DFT results

| crystal | case | theory | remark | result |
|---|---|---|---|---|
| amorphous multicomponent oxide with In, Ga and Zn cations in a mole ratio of 3:2:1 | O atom (bonded to 3 Ga and 1 Zn; 2.68 Å from the defect) at interstitial H (charge -1; as H on metal; nearest metals In at 1.8 Å, Ga at 2.0 Å, Zn at 2.0 Å, Ga at 2.8 Å and Ga at 3.1 Å) | LAK on r2SCAN geometries | such values missed their lab check; a learned potential made the glass; usually not the lowest form at this charge | ¹⁷O C_Q -1.82 MHz |
| gallium zinc oxide (amorphous, 1 Ga per 2 Zn) | O atom (bonded to 1 Ga and 3 Zn; to 1 Ga and 2 Zn without the defect; 3.61 Å from the defect) at an O vacancy (charge +2; the missing O was bonded to 3 Zn; nearest metals Zn at 1.8 Å, Zn at 1.9 Å, Ga at 3.0 Å, Ga at 3.1 Å and Ga at 3.2 Å) | HSE06 on r2SCAN geometries | such values missed their lab check; a learned potential made the glass; includes a lasting rearrangement of the glass | ¹⁷O C_Q 3.70 MHz |
| amorphous multicomponent oxide with In, Ga and Zn cations in a mole ratio of 4:1:1 | O atom (bonded to 2 In and 1 Zn; 3.28 Å from the defect) at an O vacancy holding one H (charge +1; as H on metal; the missing O was bonded to 3 In; nearest metals In at 2.1 Å, In at 2.3 Å, In at 2.5 Å, In at 3.1 Å and In at 3.2 Å) | DFT-r2SCAN | such values missed their lab check; a learned potential made the glass | ¹⁷O C_Q 4.30 MHz; EFG asymmetry parameter η 0.46 |
| gallium zinc oxide (amorphous, 1 Ga per 1 Zn) | O atom (bonded to 2 Ga and 1 Zn; 2.93 Å from the defect) at an O vacancy holding two H (charge +2; as one H on metal and a hydroxyl; the missing O was bonded to 2 Ga and 1 Zn; nearest metals Ga at 1.9 Å, Ga at 1.9 Å, Ga at 3.5 Å, Zn at 3.8 Å and Ga at 3.8 Å) | HSE06 on r2SCAN geometries | such values missed their lab check; a learned potential made the glass; includes a lasting rearrangement of the glass | ¹⁷O C_Q 5.83 MHz |
| non-crystalline In2O3 | O atom (of a hydroxyl; neighbours In at 2.23 Å (which has 5 O), In at 2.27 Å (6 O), In at 2.42 Å (6 O); H at 0.993 Å; 0.99 Å from the defect) at interstitial H (charge -1; as a hydroxyl; nearest metals In at 2.6 Å, In at 2.7 Å, In at 2.7 Å, In at 2.8 Å and In at 2.9 Å) | DFT-r2SCAN | such values missed their lab check; a learned potential made the glass; it may ionize in a larger cell; metals trap two of the electrons, and in HSE06 such forms are almost never as stable as charge +1; includes a lasting rearrangement of the glass | ¹⁷O C_Q -3.80 MHz; EFG asymmetry parameter η 0.08 |
| amorphous multicomponent oxide with In, Ga and Zn cations in a mole ratio of 1:3:6 | O atom (bonded to 2 Ga and 2 Zn; 3.50 Å from the defect) at an O vacancy with one H 2.9 Å away (charge -1; as H on metal; the missing O was bonded to 1 Ga and 3 Zn; the metals nearest to the vacant site are Zn at 1.7 Å, Ga at 1.7 Å, Zn at 1.7 Å, Zn at 2.6 Å and Zn at 2.9 Å) | LAK on r2SCAN geometries | such values missed their lab check; a learned potential made the glass; metals trap two of the electrons, and in HSE06 such forms are almost never as stable as charge +1 | ¹⁷O C_Q 1.77 MHz |
| amorphous multicomponent oxide with In, Ga and Zn cations in a mole ratio of 2:1:3 | O atom (bonded to 1 In, 1 Ga and 1 Zn; 3.99 Å from the defect) at an O vacancy holding two H (charge +2; as one H on metal and a hydroxyl; the missing O was bonded to 3 In and 1 Zn; nearest metals In at 2.0 Å, Zn at 2.3 Å, In at 2.4 Å, In at 2.8 Å and Zn at 2.8 Å) | HSE06 on r2SCAN geometries | such values missed their lab check; a learned potential made the glass | ¹⁷O C_Q 4.19 MHz |
| non-crystalline Ga2O3 | O atom (bonded to 3 Ga; 3.69 Å from the defect) at interstitial H (charge +1; as a hydroxyl; nearest metals Ga at 2.3 Å, Ga at 2.4 Å, Ga at 2.4 Å, Ga at 2.5 Å and Ga at 2.9 Å) | DFT-r2SCAN | such values missed their lab check; a learned potential made the glass | ¹⁷O C_Q 5.73 MHz; EFG asymmetry parameter η 0.60 |
| amorphous In-Ga-Zn oxide (In:Ga:Zn = 3:1:1) | O atom (bonded to 4 In; 3.71 Å from the defect) at an O vacancy (charge +2; the missing O was bonded to 2 In and 1 Ga; nearest metals Ga at 2.1 Å, In at 2.2 Å, In at 2.3 Å, In at 3.2 Å and Zn at 3.3 Å) | HSE06 on r2SCAN geometries | such values missed their lab check; a learned potential made the glass; includes a lasting rearrangement of the glass | ¹⁷O C_Q 3.20 MHz |
| amorphous multicomponent oxide with In, Ga and Zn cations in a mole ratio of 1:4:1 | O atom (bonded to 3 Ga; 3.75 Å from the defect) at an O vacancy (charge 0; the missing O was bonded to 3 Ga; nearest metals Ga at 1.5 Å, Ga at 1.7 Å, Ga at 2.5 Å, Ga at 3.3 Å and Ga at 3.5 Å) | LAK on r2SCAN geometries | such values missed their lab check; a learned potential made the glass | ¹⁷O C_Q 5.97 MHz |
| indium zinc oxide (amorphous, 1 In per 5 Zn) | O atom (bonded to 4 Zn; 3.90 Å from the defect) at interstitial H (charge +1; as a hydroxyl; nearest metals Zn at 2.3 Å, Zn at 2.4 Å, Zn at 2.5 Å, Zn at 2.5 Å and Zn at 2.8 Å) | HSE06 on r2SCAN geometries | such values missed their lab check; a learned potential made the glass | ¹⁷O C_Q -2.27 MHz |
| indium gallium oxide (amorphous, 1 In per 5 Ga) | O atom (bonded to 3 Ga; 3.60 Å from the defect) at an O vacancy (charge +2; the missing O was bonded to 1 In and 2 Ga; nearest metals In at 2.3 Å, Ga at 2.5 Å, Ga at 2.9 Å, Ga at 3.1 Å and Ga at 3.3 Å) | LAK on r2SCAN geometries | such values missed their lab check; a learned potential made the glass; includes a lasting rearrangement of the glass | ¹⁷O C_Q 5.67 MHz |